Simulation summary

* O2PdRh delafossite: r2SCAN unscreened plasma energy of free electrons 3.38 eV, least unscreened plasma energy over polarisations 0.24 eV, lowest plasmon 8.92 eV, interband onset 0.75 eV, sunlight absorbed by an opaque piece 58 %, daylight through a 10 nm film 42 %